DFT results

r2SCAN meta-GGA run on BaCr2O5 in C2/m finished: magnetic moment = 0.5 μB per atom
LDA (VWN) run on FePt3 in Cmmm, +3% biaxial strain in the (001) plane finished: magnetic moment = 1.0 μB per atom [measured: unstrained FePt3 (disordered fcc, Fm-3m): saturation moment per atom = 1 μB (disordered by cold working, low temperature)]
PBE+U run on Na6Cr7O14 in R-3 finished: magnetic moment = 0.7 μB per atom
DFT (PBE) run on AgAlCo in P3m1, +2.4% biaxial strain in the (0001) plane, other dimensions held finished: magnetic moment = 0.4 μB per atom